MoSnO5 (space group P21/m, monoclinic); rev-vdW-DF2; shortest Mo–neighbor distance in the first coordination shell 1.690 angstrom; distance from molybdenum to the furthest atom in its first coordination sphere 2.025 angstrom
Al8Mo3 (space group C2/m, monoclinic); DFT-r2SCAN; shortest Mo–neighbor distance in the first coordination shell 2.543 angstrom; distance from molybdenum to the furthest atom in its first coordination sphere 2.981 angstrom
MoWTe4 (space group Pm, monoclinic); rVV10; shortest Mo–neighbor distance in the first coordination shell 2.740 angstrom; distance from molybdenum to the furthest atom in its first coordination sphere 2.907 angstrom
MoZrO5 (space group Pm, monoclinic); DFT-PBE; shortest Mo–neighbor distance in the first coordination shell 1.773 angstrom; distance from molybdenum to the furthest atom in its first coordination sphere 2.226 angstrom
MoWO6 (space group P21/m, monoclinic); rVV10; shortest Mo–neighbor distance in the first coordination shell 1.691 angstrom; distance from molybdenum to the furthest atom in its first coordination sphere 2.131 angstrom
Mo4SeTe7 (space group Pm, monoclinic); rev-vdW-DF2; shortest Mo–neighbor distance in the first coordination shell 2.555 angstrom; distance from molybdenum to the furthest atom in its first coordination sphere 2.741 angstrom
Mo3WO12 (space group Pm, monoclinic); rev-vdW-DF2; shortest Mo–neighbor distance in the first coordination shell 1.680 angstrom; distance from molybdenum to the furthest atom in its first coordination sphere 2.130 angstrom
ZrMo3Te8 (space group Pm); rVV10; shortest Mo–neighbor distance in the first coordination shell 2.741 angstrom; distance from molybdenum to the furthest atom in its first coordination sphere 3.106 angstrom
PtMoTi2Si4 (space group Pm, monoclinic); DFT-r2SCAN; shortest Mo–neighbor distance in the first coordination shell 2.506 angstrom; distance from molybdenum to the furthest atom in its first coordination sphere 2.750 angstrom